{"compound": "cadmium telluride", "system": "zirconium-on-cadmium substitution, 1 in every 16 substituted", "method": "TM", "remark": "doubtful: the moment doesn't fit the electron count, so bands are partly filled on this k-mesh", "total magnetic moment per cell [μB]": 1.749, "largest local spin magnetic moment μ_spin [μB]": 0.980}
{"compound": "tetragonal NbCuAl (100)", "space_group": "I4mm", "system": "4.3-Å-thick slab", "method": "DFT-PBEsol", "γ_surf [J/m²]": 2.28}
{"compound": "Nb2AlC MAX phase", "space_group": "P63/mmc", "system": "Mn substituting for Al, 1 in 8", "method": "DFT-PBEsol", "density of states N(E) averaged over approximately EF ± 0.4 eV [states/eV per atom]": 0.427, "spin polarisation near the Fermi level [%]": -0.57, "total magnetic moment per cell [μB]": 3.247, "largest local spin magnetic moment μ_spin [μB]": 3.482}
{"compound": "Ir3Co4", "space_group": "I4/mmm", "method": "DFT-PBEsol", "net magnetization [μ_B/atom]": 0.88}
{"compound": "TaIr", "space_group": "Pmma", "system": "(001) surface, 4.8 Å film", "method": "PET-OMAD-S (machine-learned potential)", "γ_surf [J/m²]": 2.38}
{"compound": "tetragonal OsAl₂B₂", "space_group": "P4/mbm", "method": "vdW-DF-cx", "calculated VBM–CBM gap [eV]": 0.00}
{"compound": "BaO8Cl2", "space_group": "Fddd", "system": "N substituting for O (2-fold site), 1 in 32", "method": "SevenNet-0 (machine-learned potential)", "ΔE_sub [eV]": 4.07}
{"compound": "cubic ordered Cd₀.₇₅Zn₀.₂₅Se", "space_group": "P4̄3m", "system": "neutral vacancy on the selenium sublattice, 32-atom host supercell, chemical potentials taken from the elemental phases", "method": "hybrid DFT (HSE06)", "remark": "doubtful: it includes the strain energy of another functional's geometry", "formation energy E_f [eV]": 2.87}
{"compound": "monoclinic CsAuTe₂Se (100)", "space_group": "C2/c", "system": "9.7-Å-thick slab", "method": "hybrid DFT (HSE06)", "calculated direct gap Eg,dir [eV]": 1.022}
{"compound": "NaMg2AlS4", "space_group": "I-42m", "system": "(100) surface, 12.0 Å film", "method": "DFT-PBEsol", "γ_surf [J/m²]": 0.71}
{"compound": "trigonal cobalt(II) fluorosulfate", "space_group": "P3̄", "method": "LDA+U", "remark": "doubtful", "orientationally averaged effective hole mass (harmonic average) [m₀]": 5.797}
{"compound": "tetragonal ordered CsCaP₀.₅As₀.₅", "space_group": "P4mm", "system": "lanthanum-on-calcium substitution, 1 in every 8 substituted", "method": "DD-r²SCANH", "calculated highest occupied to lowest unoccupied eigenvalue gap [eV]": 0.000}
{"compound": "tetragonal FeWO₄Cl", "space_group": "P4/nmm", "system": "free-standing 2D crystal, 1L", "method": "DFT (r2SCAN)", "remark": "not the ground state; doubtful", "orientationally averaged effective hole mass (harmonic average) [m₀]": 4.311}
{"compound": "monoclinic Zn₃Se₂Te", "space_group": "Cc", "method": "r²SCAN+D4", "me* [m₀]": 0.12}
{"compound": "trigonal SrLaZn₂Si₂ (112̄0)", "space_group": "P3̄m1", "system": "6.3-Å-thick slab", "method": "HISS", "WF [eV]": 3.69}
{"compound": "monoclinic Ru₃Cu₂Al₅", "space_group": "P2/m", "method": "DFT-PBEsol", "heat of formation [eV atom⁻¹]": -0.56}